Within r²SCAN+SOC, a neutral Au-on-Y antisite defect (AuY) in Ca2YAu3 [Cmmm, #65] (calculated in a cell of 24 atoms) is found to have a DOS near EF (about ±0.4 eV) of 0.544 states/eV per atom.

A Pd atom occupying a Ni lattice site (PdNi) (site 2 of 3) in Mn2Pt3Ni5 [P4/mmm, #123] (20% Pd doping) was studied in WC, where its DOS near EF (about ±0.4 eV) equals 1.200 states/eV per atom, its spin polarization near EF equals -12.33 %, its net spin magnetic moment per cell equals 10.33 Bohr magnetons and its largest single-site spin moment (m_max) equals 3.665 Bohr magnetons.

A Sn atom occupying an As lattice site (SnAs) (4-fold site) in Ca2Ni4PAs3 [C222, #21] (1 of 9 replaced) was studied in PBEsol, where its DOS near EF (about ±0.4 eV) equals 0.569 states/eV per atom.

Within HSEsol, a Cu atom occupying an Ag lattice site (CuAg) in Ti4AgC3 [P6_3/mmc, #194] (16.7% Cu doping) is found to have a DOS near EF (about ±0.4 eV) of 0.318 states/eV per atom.

TiPd5Si [P4/mmm] was studied in LDA, where its DOS near EF (about ±0.4 eV) equals 0.580 states/eV per atom.

Within PBEsol, a neutral As-site vacancy (VAs) in UAs [Fm-3m, #225] (calculated in a cell of 32 atoms) is found to have a DOS near EF (about ±0.4 eV) of 2.929 states/eV per atom, a spin polarization near EF of 69.74 %, a net spin magnetic moment per cell of 37.35 Bohr magnetons and a largest single-site spin moment (m_max) of 2.051 Bohr magnetons.

A neutral Mg vacancy (site 2 of 3) in Mg6CrNiO8 [P4/mmm] (32-atom cell) was studied in BEEF-vdW, where its DOS near EF (about ±0.4 eV) equals 0.107 states/eV per atom, its spin polarization near EF equals 0.39 %, its net spin magnetic moment per cell equals 9.548 Bohr magnetons and its largest single-site spin moment (m_max) equals 2.847 Bohr magnetons.

TiSn2 [Fddd, #70] was studied in GAM, where its DOS near EF (about ±0.4 eV) equals 0.781 states/eV per atom.